First-principles data

[DFT (LDA)] Si-doped wurtzite GaN with Si on 6.25% of cation sites and charge-compensating vacancies on 2.08% of cation sites, zero stress, single Ga44Si3N48 SQS, lowest-energy unconstrained switching path found, 48 f.u. reversed (remark: not checked against measurements): switching barrier = 98.6 meV per formula unit
[r²SCAN+rVV10] oxygen-doped wurtzite AlN (6.25% of the anion sites) with 2.08% compensating cation vacancies, Al47N45O3 cell relaxed to zero stress, P reversal in 48 f.u., lowest-energy path obtained with no constraints imposed (remark: not checked against measurements): switching barrier = 83.3 meV per formula unit
[HSE06 on r²SCAN+rVV10 geometries] wurtzite-type Ga0.75Sc0.25N with indium substituted on 12.5% of the cation sites, zero stress, single Ga30Sc12In6N48 SQS, homogeneous polarization switching via the nonpolar h-BN-like phase (remark: not checked against measurements): switching barrier = 258.9 meV per formula unit
[r²SCAN+rVV10] wurtzite-type Al0.75Sc0.25N with boron substituted on 8.33% of the cation sites, (0001) layer, -3% biaxial strain, one quasi-random Al32Sc12B4N48 structure, lowest polarization-inversion path found with no constraint on the path, 48 formula units (remark: not checked against measurements): switching barrier = 55.5 meV per formula unit
[HSE06 on r²SCAN+rVV10 geometries] wurtzite-type GaN with boron substituted on 8.33% of the cation sites, (0001) film with εxx = εyy = -2% in the film plane, one Ga44B4N48 SQS supercell, all dipoles reversed together via the layered hexagonal structure (remark: not checked against measurements): switching barrier = 530.3 meV per formula unit
[HSE06 on r²SCAN+rVV10 geometries] wurtzite Al0.75Sc0.25N with La on 16.7% of the cation sites, (0001) film at -1% biaxial strain, one quasi-random Al28Sc12La8N48 cell, uniform polarization reversal through the layered hexagonal structure (remark: not checked against measurements): switching barrier = 348.1 meV per formula unit
[DFT (r2SCAN)] Sc,F-codoped polar orthorhombic ZrO2 (Pca2₁) with Sc on 12.5% of cation sites and F on 6.25% of anion sites, cell relaxed to zero stress, single Zr28Sc4O60F4 SQS, all units switched together via the tetragonal structure (remark: not checked against measurements): switching barrier = 51.3 meV per formula unit, energy of the reversed state relative to the start, with the dopants left in place = 7.2 meV per formula unit, spontaneous polarization (half the charge switched along c) = 47.2 μC/cm²
[r²SCAN+rVV10] In-substituted wurtzite AlN (8.33% of all cation sites) with substitution limited to every second c-plane cation layer, Al44In4N48 cell relaxed to zero stress, P reversal in 48 f.u., lowest-energy path obtained with no constraints imposed (remark: not checked against measurements): switching barrier = 95.1 meV per formula unit
[DFT (LDA)] ZrO2 (polar orthorhombic Pca2₁) doped with Ba on 3.12% of the cation sublattice and charge-balanced by vacancies on 1.56% of O sites, (001) layer, -3% biaxial strain, one quasi-random Zr31BaO63 structure, lowest polarization-inversion path found with no constraint on the path, 32 formula units (remark: not checked against measurements; the path passes a structure below both polar states): switching barrier = 23.6 meV per formula unit
[HSE06 on r²SCAN+rVV10 geometries] polar orthorhombic (Pca21) Hf0.5Zr0.5O2 with Sc on 12.5% of the cation sites and Ta on 12.5% of the cation sites, stress-free, one quasi-random Hf12Zr12Sc4Ta4O64 cell, lowest unconstrained path found for polarization reversal in 32 formula units (remark: not checked against measurements; the saddle is unconfirmed): switching barrier = 45.1 meV per formula unit
[DFT-PBEsol] Hf0.5Zr0.5O2 (polar orthorhombic Pca2₁) doped with Co on 3.12% of the cation sublattice and charge-balanced by vacancies on 1.56% of O sites, zero stress, single Zr16Hf15CoO63 SQS, lowest-energy unconstrained switching path found, 32 f.u. reversed (remark: not checked against measurements): switching barrier = 43.3 meV per formula unit
[DFT (r2SCAN)] ZrO2:(Al,Ta) in the polar Pca2₁ phase, on 3.12% and 3.12% of cation sites respectively, cell relaxed to zero stress, single Zr30AlTaO64 SQS, all units switched together via the tetragonal structure (remark: not checked against measurements): switching barrier = 29.2 meV per formula unit, energy of the reversed state relative to the start, with the dopants left in place = 0.0 meV per formula unit, spontaneous polarization (half the charge switched along c) = 48.5 μC/cm²
[HSE06 on r²SCAN+rVV10 geometries] ZrO2 (polar orthorhombic Pca2₁) doped with Ca on 3.12% of the cation sublattice and charge-balanced by vacancies on 1.56% of O sites, (111) epitaxial film, biaxial strain of -2%, alloy modelled by one Zr31CaO63 SQS, spatially uniform switching by oxygen transit through the metal planes, via Pbcm (remark: not checked against measurements): switching barrier = 150.5 meV per formula unit
[DFT (LDA)] ZrO2 (polar orthorhombic Pca2₁) doped with Mg on 3.12% of the cation sublattice and charge-balanced by vacancies on 1.56% of O sites, (111) layer, +1% biaxial strain, one quasi-random Zr31MgO63 structure, lowest polarization-inversion path found with no constraint on the path, 32 formula units (remark: not checked against measurements; its saddle is one of uniform reversal): switching barrier = 19.4 meV per formula unit
[HSE06 on r²SCAN+rVV10 geometries] HfO2 in the polar orthorhombic Pca2_1 structure with Ca replacing 3.12% of the cations and O vacancies on 1.56% (compensating) and 1.56% (uncompensated) of the O sites, zero stress, single Hf31CaO62 SQS, homogeneous polarization switching via Pbcm, O ions crossing the cation planes (remark: not checked against measurements): switching barrier = 194.2 meV per formula unit
[HSE06 on r²SCAN+rVV10 geometries] Hf0.5Zr0.5O2 (polar orthorhombic Pca2₁) doped with B on 6.25% of the cation sublattice and charge-balanced by vacancies on 1.56% of O sites, zero stress, single Hf15Zr15B2O63 SQS, homogeneous polarization switching via Pbcm, O ions crossing the cation planes (remark: not checked against measurements): switching barrier = 257.6 meV per formula unit